Computed values

We ran r2SCAN+U on Sr2GdCu3O7 in Pmmm and found that its bulk elastic modulus is 136 GPa. When TiGeSb in P4/nmm is calculated with r2SCAN+rVV10, the bulk elastic modulus is 111 GPa. When Pb4Os6O19 in I23 is calculated with r2SCAN meta-GGA, the bulk elastic modulus is 133 GPa. When PdMn2S4 in Fd-3m is calculated with r2SCAN meta-GGA, the bulk elastic modulus is 81 GPa. We ran r2SCAN meta-GGA on HoCe6O12 in R-3 and found that its bulk elastic modulus is 152 GPa. When Pd5GeSb in P4/mmm is calculated with r2SCAN meta-GGA, the bulk elastic modulus is 161 GPa. We ran r2SCAN+rVV10 on half-Heusler SnPdZr and found that its bulk elastic modulus is 133 GPa. We ran r2SCAN meta-GGA on Zn3Pt6Sr2 in R-3c and found that its bulk elastic modulus is 124 GPa.